Computed values

AgAsTeO6 [P312] was studied in AFQMC on cohesion (against r2SCAN), where its auxiliary-field quantum Monte Carlo correction to the cohesive energy equals 0.00 eV/atom.

Within AFQMC on cohesion (against r2SCAN+rVV10), CsTlPbO4 [P2/m] is found to have an auxiliary-field quantum Monte Carlo correction to the cohesive energy of -0.02 eV/atom.

NaAgF4 [C2/m] was studied in AFQMC on cohesion (against r2SCAN), where its auxiliary-field quantum Monte Carlo correction to the cohesive energy equals -0.18 eV/atom.

orthorhombic lithium tetrahydridoborate was studied in AFQMC on cohesion (against r2SCAN), where its auxiliary-field quantum Monte Carlo correction to the cohesive energy equals -0.01 eV/atom.

zinc-blende cadmium(II) selenide was studied in AFQMC on cohesion (against r2SCAN+rVV10), where its auxiliary-field quantum Monte Carlo correction to the cohesive energy equals -0.15 eV/atom.

copper(I) tetrathiophosphate [I-42m] was studied in AFQMC on cohesion (against r2SCAN+rVV10), where its auxiliary-field quantum Monte Carlo correction to the cohesive energy equals -0.19 eV/atom.

Within AFQMC on cohesion (against r2SCAN), BaZnH4 [F-43m] is found to have an auxiliary-field quantum Monte Carlo correction to the cohesive energy of -0.09 eV/atom.

Within AFQMC on cohesion (against r2SCAN), Be2C [Fm-3m] is found to have an auxiliary-field quantum Monte Carlo correction to the cohesive energy of -0.18 eV/atom.

BeCN2 [Pbcm] was studied in AFQMC on cohesion (against r2SCAN), where its auxiliary-field quantum Monte Carlo correction to the cohesive energy equals -0.10 eV/atom.

Within AFQMC on cohesion (against r2SCAN+rVV10), RbClF2 [I4/mcm] is found to have an auxiliary-field quantum Monte Carlo correction to the cohesive energy of -0.12 eV/atom.

Within AFQMC on cohesion (against r2SCAN), indium antimonate [Cmmm] is found to have an auxiliary-field quantum Monte Carlo correction to the cohesive energy of 0.00 eV/atom.

cadmium metaarsenate [P-31m] was studied in AFQMC on cohesion (against r2SCAN), where its auxiliary-field quantum Monte Carlo correction to the cohesive energy equals 0.05 eV/atom.

Within AFQMC on cohesion (against r2SCAN), Ca(OH)Cl [P63mc] is found to have an auxiliary-field quantum Monte Carlo correction to the cohesive energy of -0.08 eV/atom.

Within AFQMC on cohesion (against r2SCAN+rVV10), anti-Ruddlesden-Popper Ba4Sb2O is found to have an auxiliary-field quantum Monte Carlo correction to the cohesive energy of -0.29 eV/atom.

CsRbKP [F-43m] was studied in AFQMC on cohesion (against r2SCAN), where its auxiliary-field quantum Monte Carlo correction to the cohesive energy equals 0.03 eV/atom.

Within AFQMC on cohesion (against r2SCAN), T2-MgAl2C2 is found to have an auxiliary-field quantum Monte Carlo correction to the cohesive energy of -0.05 eV/atom.